Simulation summary

When a nearest-neighbor Li_Ga–Sc_Ga pair in gallium nitride (GaN) (charge 0, spin 1, about Cs symmetry, nucleus: Ga with 4 N at 1.89 to 1.97 Å, 3.29 Å from the atom with the most spin, mean of 2 alike) is calculated with PBEsol on HSE06 geometries, the quadrupole coupling eQVzz/h of ⁶⁹Ga is -13.3 MHz and the net spin on the atom (in its Voronoi cell) is 0.000 electrons. We ran PBEsol on HSE06 geometries on a nearest-neighbor Be_Ga–Li_i pair in monoclinic gallium oxide (charge +1, spin 1/2, on the Ga site with 4 O at a mean 1.84 Å, about Cs symmetry, nucleus: Ga with 4 O at 1.82 to 1.89 Å, 4.25 Å from the atom with the most spin, mean of 2 alike) and found that its quadrupole coupling eQVzz/h of ⁶⁹Ga is 19.2 MHz and its net spin on the atom (in its Voronoi cell) is 0.001 electrons. When a nearest-neighbor Ga_Sn–Nb_Sn pair in rutile tin dioxide (charge +1, spin 1/2, about Cs symmetry, nucleus: Ga with 5 O at 1.91 to 2.17 Å, part of the defect, 2.17 Å from the atom with the most spin) is calculated with HSE06, the quadrupole coupling eQVzz/h of ⁶⁹Ga is 27.6 MHz, the field-gradient asymmetry η is 0.44, the net spin on the atom (in its Voronoi cell) is -0.007 electrons, the net s spin on the atom (in its PAW sphere) is -0.002 electrons, the net p spin on the atom (in its PAW sphere) is -0.004 electrons and the net d spin on the atom (in its PAW sphere) is -0.002 electrons.